DFT results

We ran DFT (LDA) on Sr4Se3 (R-3m) (at the lattice parameters of Ca4Se3) and found that its mean density of states in a window of roughly ±0.2 eV centred on EF is 0.260 states/eV per atom. When Hf2InC MAX phase (P63/mmc) (-2% uniaxial strain along [1-100]) is calculated with DFT-r2SCAN, the mean density of states in a window of roughly ±0.2 eV centred on EF is 0.236 states/eV per atom, the total energy per atom referenced to zero strain is 6.089 meV per atom and the σ_uniaxial (tensile > 0) is -5.607 GPa. We ran rMS-RPBEl on ScRuZn5 (P4/mmm) and found that its mean density of states in a window of roughly ±0.2 eV centred on EF is 0.588 states/eV per atom. We ran LAK on TiRu2MoN4 (P-3m1) (under 12 GPa) and found that its mean density of states in a window of roughly ±0.2 eV centred on EF is 0.794 states/eV per atom. We ran DFT (LDA) on CoAg2AuIn2 (P3m1) and found that its mean density of states in a window of roughly ±0.2 eV centred on EF is 0.745 states/eV per atom, its spin polarization around the Fermi energy is -59.66 % and its largest local spin magnetic moment μ_spin is 1.152 μ_B. When Cu2Te (P4/nmm) is calculated with r2SCAN+rVV10+SOC, the mean density of states in a window of roughly ±0.2 eV centred on EF is 0.236 states/eV per atom and the energy relative to the C2/m phase is 96.34 meV per atom. When In3Te2S2 (C2/m) is calculated with DFT-PBEsol, the mean density of states in a window of roughly ±0.2 eV centred on EF is 0.196 states/eV per atom. When La4Ir3Ge (Pmm2) (under 6 GPa) is calculated with MS-PBEl, the mean density of states in a window of roughly ±0.2 eV centred on EF is 0.541 states/eV per atom. When Hf3Zr3PtSb2 (P-62m) is calculated with DFT (LDA), the mean density of states in a window of roughly ±0.2 eV centred on EF is 0.650 states/eV per atom. We ran SCAN on Ca2InGaN2 (P4mm) and found that its mean density of states in a window of roughly ±0.2 eV centred on EF is 0.133 states/eV per atom. When XeF2 (Fm-3m) is calculated with rVV10 (remark: doubtful: a missing or small moment may come from starting with too little spin, or none), the mean density of states in a window of roughly ±0.2 eV centred on EF is 2.220 states/eV per atom, the average Fermi velocity is 1.564 10⁵ m/s and the energy relative to the I4/mmm phase is 667.5 meV per atom. We ran MS1 on Ga4NP2As (P3m1) (under 7.5 GPa) and found that its mean density of states in a window of roughly ±0.2 eV centred on EF is 0.052 states/eV per atom.